DFT results

We ran PBEsol on tetragonal Ni2PtCuAl2 (space group P-4m2) (at 10 GPa) and found that its average DOS within approximately ±0.2 eV of the Fermi level is 0.587 states/eV per atom. We ran HSE06 on orthorhombic Na2Ge2Se5 (space group Cmcm) (-2.4% uniaxial strain along [010], other dimensions held) and found that its computed lowest direct bandgap is 2.570 eV. We ran PET-OMAD-S (machine-learned potential) on monoclinic Au3In2Sb (space group C2/m) (remark: without LO-TO splitting) and found that its top zone-centre optical mode is 150 cm-1. We ran r²SCAN on TiNb2TaC4 (space group P2/m) (+3% uniaxial strain along [100]) and found that its a is 5.603 Å, its unit cell dimension b is 3.125 Å, its cell length c is 5.425 Å, its mass density is 8.609 g/cc, its mean NN distance is 2.217 Å and its distance from niobium to the closest atom in its first coordination shell is 2.231 Å.